[r²SCAN+rVV10] Dy4BIBr4 (C2/m): permittivity at 633 nm (ε1) = 6.5, permittivity at 633 nm (ε2) = 3.7
[r2SCAN] Ti3V2Zn (P4/mmm): permittivity at 633 nm (ε1) = 4.3, permittivity at 633 nm (ε2) = 20